Al2Pt (space group Fm-3m), free-standing [110] NW (diameter 1.46 nm), 41-atom Al27Pt14 repeat unit / DFT-r2SCAN / density of states at the Fermi level 0.255 states/(eV atom)